DFT-r2SCAN gives magnesium hafnate in R3c, No. 161 a slope of E_g(T) at T = 300 K of -1.05 meV/K, a zero-point renormalization of the band gap of -659 meV, a band-gap renormalisation ΔE_g at T = 300 K of -826 meV, a change in band gap from 0 to 300 K of -167 meV and a mean optical dielectric constant of 3.80.